Relaxed structures from a DFT study of these cases:
- a Si dangling bond (backed by two Si and one O) with added NH2 near the interface of La-doped HfO2/SiO2 on Si(001)
- a Si dangling bond (backed by two Si and one O) near the interface of La-doped HfO2/SiO2 on Si(001)

They can include metastable forms and reference structures, such as a clean host or a free molecule. Learned potentials proposed many of the starting structures, and made any amorphous part.

A periodic cell (H5Hf29La4NO128Si122), relaxed in r2SCAN:
289
Lattice="10.8885 0 0 0 10.8885 0 -0.2157 0.2866 38.3443" pbc="T T T"
Si 7.35 1.495 0.148
Si 6.45 6.588 0.317
Si 3.556 9.471 0.297
Si 9.252 3.964 0.476
Si 4.286 4.341 0.53
Si 1.641 7.007 0.464
Si 9.961 10.041 0.497
Si 0.701 0.957 0.622
Si 5.525 2.615 1.5
Si 5.324 8.307 1.504
Si 8.007 5.492 1.716
Si 10.872 8.202 1.652
Si 2.507 0.027 1.788
Si 8.25 0.08 1.79
Si 10.761 2.776 1.825
Si 2.767 5.518 1.867
Si 4.041 1.405 2.947
Si 6.728 9.583 2.949
Si 6.724 4.04 3.045
Si 9.441 6.867 2.991
Si 1.313 4.139 3.092
Si 4.086 6.977 3.103
Si 9.44 1.474 3.244
Si 1.255 9.52 3.172
Si 5.37 0.044 4.351
Si 2.7 2.759 4.39
Si 5.399 5.493 4.389
Si 10.802 5.517 4.396
Si 8.084 8.226 4.358
Si 10.814 0.046 4.499
Si 8.049 2.804 4.53
Si 2.669 8.22 4.498
Si 1.336 1.409 5.798
Si 6.685 1.393 5.801
Si 4.015 4.152 5.758
Si 9.464 4.173 5.805
Si 1.279 6.844 5.798
Si 6.77 6.843 5.761
Si 4.039 9.605 5.792
Si 9.422 9.566 5.784
Si 5.348 2.787 7.145
Si 10.83 2.786 7.131
Si 2.647 5.48 7.138
Si 5.393 8.21 7.121
Si 10.809 8.226 7.141
Si 8.077 10.926 7.139
Si 2.683 0.056 7.172
Si 8.116 5.519 7.172
Si 4.008 1.435 8.533
Si 9.449 1.411 8.481
Si 1.293 4.133 8.508
Si 6.735 4.136 8.504
Si 4.019 6.852 8.485
Si 9.472 6.882 8.527
Si 1.298 9.575 8.513
Si 6.735 9.573 8.506
Si -0.053 0.086 9.852
Si 5.399 0.074 9.858
Si 8.069 2.742 9.861
Si 2.624 2.772 9.883
Si -0.048 5.512 9.86
Si 5.374 5.5 9.864
Si 2.662 8.193 9.869
Si 8.098 8.232 9.872
Si 4.002 4.122 11.212
Si 9.467 4.114 11.15
Si 6.744 6.861 11.227
Si 4.038 9.596 11.18
Si 9.457 9.631 11.189
Si 1.278 1.433 11.279
Si 6.704 1.417 11.3
Si 1.32 6.826 11.267
Si 8.104 5.418 12.507
Si -0.069 8.271 12.512
Si 10.772 2.83 12.611
Si 2.676 5.409 12.641
Si 5.395 8.27 12.559
Si 2.709 10.942 12.564
Si 8.136 10.964 12.621
Si 5.266 2.77 12.655
Si 9.488 6.814 13.771
Si 6.701 4.138 13.923
Si 4.056 6.866 13.88
Si 1.305 9.625 13.876
Si 9.43 1.494 14.018
Si 6.772 9.6 13.971
Si 3.906 1.404 14.114
Si 1.296 4.046 14.082
Si 0.315 0.45 15.117
Si 7.943 7.902 15.117
Si 2.487 8.039 15.138
Si 0.23 5.837 15.151
Si 5.638 5.776 15.222
Si 5.621 0.287 15.306
Si 7.774 2.608 15.344
Si 1.984 2.159 15.442
O 1.354 6.948 15.588
O 6.802 6.864 15.683
O 6.7 1.436 15.783
O 8.883 8.364 16.38
H -0.088 10.839 16.449
H 5.033 5.208 16.453
O 3.184 8.568 16.519
O 10.469 5.429 16.586
O 8.223 3.404 16.703
O 5.051 10.466 16.667
O 2.029 2.344 17.113
Si 3.797 9.767 17.398
O 2.64 10.82 17.713
Si 8.909 8.309 17.98
Si 8.142 3.956 18.221
Si 10.52 5.624 18.17
Si 1.914 1.241 18.334
O 7.241 5.299 18.374
O 7.427 7.968 18.519
O 9.431 9.737 18.476
O 0.366 0.816 18.645
O 9.884 7.1 18.584
O 9.624 4.4 18.731
O 1.114 5.59 18.809
O 4.322 9.157 18.807
O 7.516 2.791 19.126
O 5.192 6.689 19.105
Si 6.814 6.621 19.212
Si 10.308 10.676 19.469
O 2.588 1.675 19.736
Si 4.278 7.841 19.775
O 5.73 0.966 19.91
O 2.805 7.214 20.048
Si 2.054 5.77 20.115
O 3.214 4.65 20.164
Si 6.566 2.27 20.317
O 0.331 9.565 20.273
O 9.372 0.575 20.488
O 5.59 3.552 20.709
O 7.289 6.665 20.755
O 2.881 9.877 20.9
O 5.11 8.454 21.048
Hf 4.759 10.588 21.09
O 0.588 3.094 21.262
Si 4.271 4.283 21.34
O 1.06 5.66 21.421
La 9.935 7.403 21.492
Si 1.415 9.775 21.508
O 9.489 4.994 21.589
Hf 2.122 1.946 21.678
O 7.454 2.086 21.666
O 8.468 9.176 21.657
Si 0.045 4.408 21.985
O 4.923 5.557 22.096
Hf 8.363 0.271 22.162
O 1.08 0.3 22.256
O 3.937 0.939 22.347
Hf 6.789 8.285 22.337
O 3.453 3.409 22.419
O 1.086 8.539 22.449
O 6.315 10.395 22.397
La 7.335 4.582 22.518
O 7.832 6.797 23.162
O 9.631 0.548 23.595
O 0.013 4.147 23.569
O 2.645 6.805 23.709
O 10.222 7.408 23.77
O 5.295 8.126 23.844
O 1.963 1.982 23.948
Hf 4.49 6.364 23.934
O 5.797 2.583 24.085
Hf 4.005 1.777 24.218
O 7.577 9.112 24.349
O 6.208 5.167 24.485
Hf 1.153 7.864 24.459
Hf 0.481 0.801 24.566
Hf 8.647 7.471 24.983
O 1.362 9.911 24.963
O 4.172 10.822 25.023
Hf 5.875 9.734 25.262
Hf 10.723 4.293 25.533
O 0.798 6.038 25.467
O 8.999 5.475 25.582
O 10.39 2.163 25.748
Hf 5.995 3.681 25.799
O 4.186 5.853 25.874
O 4.21 2.686 26.186
O 9.864 8.46 26.25
O 2.258 7.931 26.313
O 7.706 2.983 26.423
O 4.821 8.676 26.577
Hf 2.787 9.874 26.572
O 6.676 10.904 26.646
O 1.885 0.869 26.748
O 1.538 3.992 26.816
Hf 2.326 5.934 26.797
O 7.437 7.397 26.828
Hf 9.17 1.986 27.447
O 6.322 5.043 27.372
Hf 5.402 6.864 27.361
O 9.887 4.098 27.544
Hf 8.309 5.455 27.551
O 9.694 10.913 27.73
Hf 3.193 1.987 27.831
Hf 9.022 8.792 28.002
O 4.078 10.898 27.954
O 3.801 5.965 28.307
O 1.088 6.137 28.418
O 1.745 9.558 28.427
Hf 6.159 0.351 28.531
O 9.244 6.814 28.7
O -0.135 2.145 28.811
Hf 0.681 4.06 28.816
O 7.624 1.782 28.953
O 7.425 9.609 29.028
O 5.05 2.132 29.057
Hf 0.371 11.061 29.139
O 2.525 3.394 29.163
O 5.788 7.233 29.303
O 8.042 4.649 29.439
O 10.368 9.166 29.485
O 2.283 0.928 29.588
Hf 1.167 7.735 29.714
O 3.23 8.023 29.839
Hf 3.263 10.042 29.982
Hf 6.711 3.294 30.141
O 5.269 10.226 30.154
Hf 4.143 6.176 30.254
O 5.116 4.436 30.533
Hf 6.476 8.635 30.634
O -0.046 4.651 30.665
Hf 9.092 5.901 30.821
O 2.184 5.804 30.852
O 8.116 7.629 30.907
O -0.162 7.156 31.033
O -0.074 0.534 31.15
La 3.597 2.354 31.157
O 1.507 9.252 31.206
O 6.116 2.011 31.662
O 1.193 2.914 31.743
O 7.868 4.27 31.849
Si 1.352 4.693 31.809
O 5.132 7.441 31.76
O 3.368 10.892 31.875
La 9.784 8.988 31.981
Si 0.068 1.791 32.166
O 9.455 2.334 32.292
O 2.959 4.315 32.549
O 7.256 9.605 32.463
O 9.263 6.541 32.938
Si 8.498 3.385 33.06
Hf 2.302 9.698 33.07
O 0.679 5.247 33.164
Si 6.039 1.973 33.286
Si 4.649 7.44 33.324
O 3.118 7.934 33.367
O 4.831 3.042 33.63
O 0.555 1.326 33.667
O 5.78 0.466 33.822
Si 3.985 4.458 33.792
O 4.811 5.867 33.761
O 7.397 2.559 33.911
Si 10.155 5.608 33.877
O 0.31 9.726 33.874
Si 6.491 9.871 33.874
O 9.348 4.218 34.132
O 5.525 8.565 34.117
O 3.073 10.657 34.634
Si 0.057 11.094 34.76
O 9.428 0.557 35.214
O 3.254 4.456 35.205
O 7.415 9.886 35.226
O 10.495 6.19 35.342
Si 2.623 0.408 36.02
O 2.762 2.024 36.026
O 0.998 11.018 36.074
Si 8.274 10.843 36.224
Si 2.5 3.582 36.322
O 0.947 4.059 36.326
Si 0.097 5.405 36.668
H 6.679 8.128 36.653
H 7.879 7.01 36.942
O 7.266 0.984 37.016
N 7.073 7.484 37.321
O 9.113 10.008 37.335
O 3.467 10.639 37.252
O 9.685 4.999 37.526
O 0.973 6.471 37.485
H 0.851 1.798 37.655
O 3.146 3.938 37.738
O 8.034 3.11 38.206
O 5.09 5.745 38.238
O 2.411 8.47 38.236

A periodic cell (H5Hf29La4NO128Si122, charge +1, net moment 1 μB), relaxed in r2SCAN:
289
Lattice="10.8885 0 0 0 10.8885 0 -0.2157 0.2866 38.3443" pbc="T T T"
Si 7.35 1.493 0.13
Si 6.451 6.592 0.3
Si 3.553 9.475 0.28
Si 9.252 3.969 0.463
Si 4.277 4.345 0.517
Si 1.636 7.006 0.453
Si 9.952 10.044 0.483
Si 0.696 0.962 0.604
Si 5.522 2.618 1.502
Si 5.321 8.308 1.501
Si 8.006 5.497 1.712
Si 10.865 8.208 1.651
Si 2.502 0.034 1.778
Si 8.243 0.079 1.791
Si 10.761 2.777 1.82
Si 2.761 5.521 1.87
Si 4.037 1.406 2.938
Si 6.723 9.583 2.943
Si 6.724 4.043 3.034
Si 9.438 6.869 2.985
Si 1.309 4.139 3.086
Si 4.085 6.978 3.094
Si 9.437 1.476 3.233
Si 1.255 9.524 3.159
Si 5.365 0.045 4.351
Si 2.697 2.757 4.39
Si 5.399 5.492 4.392
Si 10.799 5.518 4.396
Si 8.081 8.229 4.359
Si 10.814 0.046 4.5
Si 8.047 2.804 4.531
Si 2.665 8.222 4.497
Si 1.332 1.411 5.794
Si 6.681 1.394 5.794
Si 4.013 4.151 5.753
Si 9.459 4.174 5.802
Si 1.276 6.846 5.792
Si 6.767 6.847 5.758
Si 4.034 9.607 5.788
Si 9.42 9.567 5.779
Si 5.345 2.787 7.149
Si 10.826 2.787 7.136
Si 2.644 5.482 7.14
Si 5.389 8.212 7.126
Si 10.807 8.227 7.145
Si 8.073 10.928 7.142
Si 2.678 0.056 7.176
Si 8.112 5.52 7.176
Si 4.005 1.435 8.532
Si 9.445 1.411 8.48
Si 1.291 4.134 8.505
Si 6.731 4.135 8.503
Si 4.015 6.852 8.484
Si 9.469 6.881 8.526
Si 1.295 9.575 8.512
Si 6.733 9.575 8.505
Si 5.395 0.074 9.865
Si 10.831 0.085 9.859
Si 8.066 2.744 9.869
Si 2.621 2.773 9.887
Si -0.051 5.512 9.866
Si 5.369 5.499 9.87
Si 2.66 8.194 9.876
Si 8.095 8.233 9.877
Si 4 4.12 11.214
Si 9.466 4.114 11.154
Si 6.74 6.861 11.226
Si 4.035 9.596 11.183
Si 9.453 9.631 11.192
Si 1.274 1.434 11.278
Si 6.701 1.418 11.302
Si 1.318 6.825 11.269
Si 8.099 5.418 12.516
Si 10.815 8.267 12.521
Si 10.769 2.83 12.62
Si 2.674 5.407 12.649
Si 5.394 8.269 12.566
Si 2.706 10.943 12.571
Si 8.133 10.963 12.63
Si 5.262 2.77 12.666
Si 9.484 6.811 13.776
Si 6.697 4.138 13.928
Si 4.057 6.863 13.881
Si 1.298 9.627 13.875
Si 9.428 1.493 14.023
Si 6.772 9.598 13.974
Si 3.901 1.403 14.12
Si 1.297 4.043 14.085
Si 0.309 0.446 15.129
Si 7.945 7.901 15.133
Si 2.487 8.043 15.139
Si 0.228 5.835 15.164
Si 5.634 5.775 15.236
Si 5.62 0.284 15.316
Si 7.774 2.611 15.358
Si 1.979 2.157 15.459
O 1.353 6.95 15.573
O 6.797 6.864 15.68
O 6.699 1.435 15.775
O 8.89 8.361 16.382
H 5.026 5.208 16.465
O 3.185 8.577 16.507
H 10.786 10.827 16.454
O 10.479 5.424 16.594
O 8.222 3.408 16.706
O 5.054 10.459 16.666
O 2.027 2.348 17.116
Si 3.796 9.767 17.406
O 2.645 10.83 17.696
Si 8.913 8.307 17.99
Si 8.141 3.955 18.234
Si 10.526 5.618 18.185
Si 1.914 1.24 18.345
O 7.243 5.299 18.37
O 7.427 7.963 18.508
O 9.436 9.737 18.473
O 0.366 0.811 18.632
O 9.888 7.096 18.582
O 9.627 4.392 18.731
O 1.12 5.585 18.815
O 4.318 9.144 18.799
O 7.512 2.783 19.123
O 5.193 6.688 19.107
Si 6.815 6.62 19.217
Si 10.314 10.673 19.474
O 2.59 1.672 19.739
Si 4.28 7.839 19.785
O 5.737 0.958 19.915
Si 2.059 5.764 20.128
O 2.808 7.209 20.054
O 3.222 4.647 20.172
Si 6.569 2.264 20.325
O 0.345 9.562 20.263
O 9.382 0.574 20.491
O 5.594 3.544 20.714
O 7.298 6.667 20.753
O 2.896 9.868 20.896
O 5.123 8.456 21.047
Hf 4.769 10.59 21.11
O 0.589 3.091 21.255
Si 4.279 4.279 21.349
O 1.061 5.654 21.426
La 9.94 7.401 21.507
Si 1.428 9.769 21.503
O 9.488 4.991 21.573
Hf 2.121 1.947 21.69
O 7.465 2.082 21.669
O 8.473 9.178 21.653
Si 0.039 4.4 21.981
O 4.939 5.551 22.1
O 1.09 0.294 22.248
Hf 8.376 0.269 22.171
Hf 6.8 8.284 22.342
O 3.938 0.943 22.352
O 3.456 3.411 22.429
O 1.095 8.533 22.441
O 6.323 10.397 22.415
La 7.346 4.575 22.535
O 7.849 6.797 23.158
O 9.645 0.542 23.6
O -0.009 4.136 23.564
O 2.66 6.803 23.694
O 10.232 7.411 23.777
O 5.304 8.125 23.842
O 1.96 1.982 23.946
Hf 4.502 6.362 23.936
O 5.797 2.597 24.085
Hf 4.008 1.785 24.224
O 7.586 9.11 24.349
O 6.226 5.178 24.495
Hf 1.17 7.856 24.453
Hf 0.49 0.797 24.583
Hf 8.655 7.471 24.988
O 1.374 9.901 24.957
O 4.177 10.827 25.019
Hf 5.88 9.739 25.256
Hf 10.726 4.287 25.532
O 0.817 6.023 25.452
O 9.01 5.477 25.584
O 10.389 2.16 25.753
Hf 5.993 3.69 25.806
O 4.192 5.842 25.872
O 4.21 2.689 26.187
O 2.267 7.922 26.31
O 9.866 8.46 26.257
O 7.707 2.997 26.431
O 4.825 8.68 26.571
Hf 2.791 9.869 26.566
O 6.677 10.912 26.641
O 1.885 0.869 26.727
O 1.542 3.982 26.819
Hf 2.331 5.924 26.796
O 7.44 7.394 26.83
Hf 9.168 1.986 27.45
O 6.32 5.046 27.382
Hf 5.405 6.868 27.359
O 9.892 4.097 27.543
Hf 8.309 5.449 27.548
O 9.692 10.912 27.734
Hf 3.183 1.989 27.824
Hf 9.019 8.789 28.004
O 4.073 10.899 27.951
O 3.803 5.967 28.306
O 1.088 6.133 28.413
O 1.741 9.558 28.421
Hf 6.156 0.355 28.526
O 9.243 6.807 28.704
O -0.138 2.143 28.815
Hf 0.679 4.058 28.817
O 7.621 1.781 28.954
O 7.421 9.611 29.023
O 5.046 2.135 29.054
Hf 0.365 11.059 29.143
O 2.524 3.393 29.165
O 5.786 7.237 29.301
O 8.045 4.642 29.438
O 10.364 9.164 29.488
O 2.277 0.928 29.583
Hf 1.164 7.732 29.706
O 3.225 8.025 29.839
Hf 3.263 10.044 29.97
Hf 6.708 3.295 30.137
O 5.267 10.229 30.15
Hf 4.142 6.177 30.251
O 5.114 4.438 30.536
Hf 6.473 8.638 30.627
O -0.047 4.65 30.668
Hf 9.09 5.904 30.81
O 2.183 5.803 30.85
O 8.114 7.633 30.905
O -0.162 7.154 31.029
La 3.596 2.356 31.148
O -0.075 0.535 31.158
O 1.5 9.252 31.203
O 6.113 2.015 31.664
O 1.196 2.916 31.747
O 7.868 4.276 31.85
Si 1.349 4.695 31.807
O 5.131 7.443 31.76
O 3.367 10.889 31.869
La 9.782 8.987 31.972
Si 0.069 1.796 32.168
O 9.458 2.341 32.303
O 7.252 9.611 32.46
O 2.959 4.319 32.553
O 9.262 6.555 32.938
Si 8.496 3.393 33.061
Hf 2.298 9.695 33.053
O 0.678 5.247 33.166
Si 6.04 1.979 33.286
Si 4.647 7.443 33.321
O 3.116 7.936 33.368
O 4.834 3.047 33.642
O 0.557 1.333 33.674
O 5.78 0.473 33.83
Si 3.989 4.463 33.789
O 4.812 5.873 33.769
O 7.398 2.562 33.915
Si 10.152 5.616 33.867
O 0.309 9.726 33.877
Si 6.483 9.875 33.865
O 9.34 4.231 34.138
O 5.521 8.569 34.12
O 3.076 10.659 34.626
Si 0.062 11.094 34.755
O 9.434 0.558 35.224
O 3.256 4.461 35.207
O 7.41 9.884 35.223
O 10.498 6.196 35.339
Si 2.625 0.408 36.004
O 2.766 2.023 36.038
O 1.001 11.02 36.078
Si 8.273 10.839 36.208
Si 2.5 3.582 36.31
O 0.945 4.054 36.331
H 6.668 8.12 36.63
Si 0.096 5.403 36.652
H 7.871 7.008 36.924
O 7.269 0.982 37.015
O 3.469 10.639 37.247
N 7.07 7.488 37.308
O 9.098 10.002 37.337
O 9.684 5.003 37.521
O 0.97 6.462 37.489
H 0.842 1.81 37.641
O 3.138 3.939 37.739
O 8.028 3.114 38.215
O 5.088 5.749 38.244
O 2.41 8.468 38.243

A periodic cell (H5Hf29La4NO128Si122), relaxed in r2SCAN:
289
Lattice="10.8885 0 0 0 10.8885 0 -0.2157 0.2866 38.3443" pbc="T T T"
Si 7.339 1.506 0.145
Si 6.419 6.592 0.292
Si 3.561 9.476 0.282
Si 9.244 3.973 0.472
Si 4.286 4.335 0.52
Si 1.644 7.013 0.451
Si 9.938 10.036 0.486
Si 0.681 0.958 0.597
Si 5.519 2.614 1.501
Si 5.328 8.323 1.502
Si 10.865 8.2 1.639
Si 7.987 5.495 1.709
Si 2.494 0.03 1.765
Si 8.244 0.089 1.787
Si 10.753 2.777 1.815
Si 2.772 5.524 1.854
Si 4.028 1.403 2.936
Si 6.722 4.037 3.045
Si 9.432 6.864 2.979
Si 6.727 9.591 2.953
Si 1.313 4.14 3.076
Si 4.093 6.976 3.096
Si 9.441 1.476 3.242
Si 1.249 9.522 3.156
Si 5.361 0.048 4.346
Si 2.695 2.76 4.38
Si 5.399 5.491 4.385
Si 10.8 5.516 4.381
Si 8.083 8.226 4.352
Si 10.813 0.044 4.492
Si 8.046 2.801 4.528
Si 2.667 8.222 4.483
Si 1.332 1.411 5.79
Si 6.68 1.392 5.796
Si 4.011 4.152 5.751
Si 9.462 4.174 5.796
Si 1.276 6.845 5.784
Si 6.768 6.845 5.755
Si 4.033 9.605 5.784
Si 9.42 9.566 5.778
Si 5.344 2.788 7.139
Si 10.826 2.787 7.123
Si 2.642 5.481 7.128
Si 5.388 8.211 7.113
Si 10.808 8.226 7.132
Si 8.072 10.925 7.132
Si 2.679 0.057 7.164
Si 8.115 5.521 7.164
Si 4.004 1.436 8.526
Si 9.444 1.412 8.472
Si 1.29 4.134 8.499
Si 6.732 4.137 8.496
Si 4.014 6.852 8.476
Si 9.47 6.883 8.519
Si 1.294 9.576 8.505
Si 6.731 9.573 8.499
Si 10.832 0.088 9.843
Si 5.395 0.075 9.851
Si 8.065 2.743 9.853
Si 2.62 2.774 9.874
Si -0.051 5.513 9.852
Si 5.37 5.502 9.856
Si 2.658 8.194 9.861
Si 8.095 8.233 9.864
Si 9.463 4.115 11.142
Si 3.999 4.123 11.203
Si 6.74 6.862 11.219
Si 4.035 9.597 11.172
Si 9.453 9.633 11.181
Si 1.274 1.434 11.27
Si 6.701 1.419 11.292
Si 1.316 6.827 11.259
Si 8.1 5.419 12.499
Si 10.816 8.272 12.504
Si 5.262 2.772 12.647
Si 10.768 2.832 12.603
Si 2.672 5.41 12.633
Si 5.392 8.271 12.551
Si 2.705 10.943 12.555
Si 8.132 10.965 12.613
Si 9.484 6.816 13.763
Si 6.697 4.139 13.915
Si 4.053 6.868 13.871
Si 1.301 9.626 13.867
Si 9.426 1.496 14.01
Si 6.768 9.602 13.963
Si 3.902 1.405 14.106
Si 1.293 4.048 14.074
Si 0.312 0.452 15.109
Si 0.227 5.839 15.143
Si 7.94 7.904 15.109
Si 2.483 8.041 15.128
Si 5.634 5.778 15.214
Si 5.617 0.289 15.298
Si 7.77 2.61 15.336
Si 1.98 2.161 15.434
O 1.351 6.949 15.579
O 6.798 6.865 15.674
O 6.696 1.438 15.774
H 5.029 5.21 16.445
O 8.88 8.366 16.371
H -0.091 10.84 16.441
O 3.18 8.571 16.509
O 10.466 5.432 16.578
O 8.218 3.407 16.695
O 5.047 10.469 16.658
O 2.025 2.347 17.103
Si 3.793 9.77 17.39
O 2.636 10.823 17.704
Si 8.905 8.312 17.972
Si 8.139 3.959 18.213
Si 10.517 5.627 18.162
Si 1.91 1.244 18.326
O 7.238 5.302 18.366
O 7.423 7.971 18.51
O 9.427 9.74 18.467
O 0.362 0.819 18.635
O 9.88 7.103 18.576
O 9.621 4.403 18.722
O 1.11 5.594 18.801
O 4.318 9.158 18.797
O 7.513 2.794 19.118
O 5.188 6.692 19.098
Si 6.81 6.624 19.204
Si 10.304 10.679 19.461
O 2.584 1.679 19.727
Si 4.275 7.845 19.767
O 5.728 0.97 19.902
O 2.801 7.217 20.041
Si 2.05 5.773 20.108
O 3.211 4.653 20.156
Si 6.563 2.274 20.31
O 0.328 9.567 20.262
O 9.369 0.578 20.48
O 5.587 3.555 20.701
O 7.287 6.67 20.747
O 2.879 9.88 20.89
O 5.108 8.458 21.039
Hf 4.756 10.592 21.082
O 0.583 3.098 21.252
Si 4.267 4.287 21.331
O 1.056 5.663 21.413
La 9.931 7.408 21.483
Si 1.413 9.778 21.497
O 9.484 4.998 21.578
Hf 2.117 1.95 21.669
O 7.452 2.09 21.659
O 8.465 9.18 21.65
Si 0.04 4.411 21.975
O 4.92 5.56 22.087
O 1.077 0.303 22.245
Hf 8.362 0.276 22.156
O 3.932 0.943 22.338
Hf 6.786 8.29 22.328
O 3.45 3.413 22.41
O 1.083 8.541 22.436
O 6.312 10.4 22.39
La 7.332 4.587 22.51
O 7.828 6.802 23.154
O 9.63 0.553 23.588
O 0.003 4.15 23.56
O 2.642 6.808 23.696
O 10.217 7.416 23.762
O 5.291 8.13 23.835
O 1.957 1.988 23.936
Hf 4.487 6.367 23.924
O 5.792 2.586 24.077
Hf 4 1.782 24.209
O 7.572 9.117 24.341
Hf 1.152 7.866 24.447
O 6.204 5.171 24.476
Hf 0.48 0.806 24.562
Hf 8.644 7.478 24.975
O 1.357 9.912 24.951
O 4.166 10.826 25.011
Hf 5.868 9.739 25.252
Hf 10.717 4.296 25.524
O 0.795 6.04 25.455
O 8.995 5.482 25.574
O 10.383 2.167 25.742
Hf 5.989 3.685 25.79
O 4.18 5.856 25.863
O 4.204 2.693 26.176
O 9.856 8.468 26.246
O 2.252 7.934 26.303
O 7.701 2.989 26.413
O 4.814 8.682 26.567
Hf 2.778 9.879 26.561
O 6.666 10.913 26.636
O 1.883 0.879 26.718
O 1.532 3.995 26.808
Hf 2.32 5.938 26.788
O 7.43 7.401 26.82
Hf 9.163 1.991 27.439
O 6.316 5.048 27.364
Hf 5.395 6.87 27.351
O 9.881 4.104 27.535
Hf 8.302 5.461 27.542
O 9.685 10.918 27.728
Hf 3.179 1.995 27.816
O 4.065 10.905 27.942
Hf 9.012 8.799 27.996
O 3.794 5.968 28.296
O 1.08 6.142 28.407
O 1.727 9.569 28.415
Hf 6.147 0.359 28.52
O 9.237 6.82 28.693
O -0.145 2.15 28.806
Hf 0.671 4.066 28.809
O 7.613 1.788 28.942
O 5.039 2.141 29.044
O 7.412 9.616 29.016
Hf 0.356 11.067 29.145
O 2.515 3.4 29.155
O 5.778 7.24 29.291
O 8.036 4.655 29.43
O 10.352 9.173 29.486
O 2.269 0.935 29.574
Hf 1.153 7.742 29.703
O 3.215 8.03 29.821
Hf 3.25 10.049 29.969
Hf 6.7 3.303 30.126
O 5.256 10.233 30.141
Hf 4.132 6.185 30.243
O 5.105 4.444 30.522
Hf 6.466 8.644 30.623
O -0.054 4.655 30.657
O 2.173 5.812 30.842
Hf 9.083 5.908 30.812
O 8.104 7.633 30.899
O -0.172 7.161 31.027
La 3.588 2.364 31.145
O -0.08 0.542 31.157
O 1.497 9.259 31.194
O 6.11 2.022 31.647
O 1.189 2.922 31.74
O 5.117 7.448 31.744
O 7.861 4.28 31.84
Si 1.343 4.701 31.802
O 3.354 10.902 31.861
La 9.77 8.989 31.982
Si 0.064 1.802 32.171
O 9.453 2.348 32.294
O 7.249 9.623 32.439
O 2.95 4.329 32.543
O 9.255 6.558 32.936
Si 8.489 3.397 33.054
Hf 2.292 9.707 33.059
O 0.665 5.252 33.156
Si 6.031 1.984 33.271
Si 4.639 7.455 33.311
O 3.106 7.943 33.354
O 4.828 3.058 33.615
O 0.551 1.341 33.674
O 5.763 0.479 33.801
Si 3.982 4.472 33.782
O 4.807 5.882 33.752
O 7.39 2.564 33.901
Si 10.145 5.62 33.873
O 0.299 9.741 33.871
Si 6.482 9.887 33.852
O 9.328 4.236 34.13
O 5.516 8.586 34.085
O 3.074 10.664 34.618
Si 0.062 11.105 34.767
O 3.262 4.463 35.2
O 7.431 9.924 35.182
O 9.449 0.584 35.261
O 10.493 6.197 35.337
Si 2.634 0.411 36.009
O 2.763 2.028 36.012
O 1.012 11.011 36.074
Si 8.258 10.863 36.213
Si 2.501 3.586 36.31
O 0.95 4.066 36.31
H 7.118 6.771 36.462
Si 0.095 5.409 36.66
O 7.254 1.002 37.01
H 7.46 8.24 37.143
N 6.841 7.444 37.163
O 3.48 10.647 37.242
O 9.027 9.969 37.343
O 9.694 4.986 37.523
O 0.974 6.473 37.477
H 0.823 1.807 37.632
O 3.143 3.932 37.731
O 8.02 3.123 38.204
O 5.101 5.722 38.209
O 2.416 8.475 38.225
